[r2SCAN on HSE06 geometries] wurtzite zinc monoxide, Ni_{Zn} center, charge +1, spin 3/2, about C3v symmetry, nucleus: Zn with 4 O at 1.95 to 2.03 Å, 3.25 Å from the atom with the most spin, mean of 6 alike: quadrupole coupling constant of ⁶⁷Zn = 11.1 MHz, net unpaired spin inside the atomic Voronoi polyhedron = 0.007 electrons